Simulation summary

We ran HSE06+TS (on r2SCAN+rVV10's structures) on Sn3O4 [#12] (scheme: MBD-FI, parts: layers) and found that its HSE06 exfoliation energy E_exf with TS dispersion correction is 27.2 meV Å⁻².
When Ca2SCl2 [#166] (scheme: MBD-FI, parts: layers) is calculated with HSE06+TS (on r2SCAN+rVV10's structures, with its gain from restacking), the HSE06 exfoliation energy E_exf with TS dispersion correction is 25.1 meV Å⁻².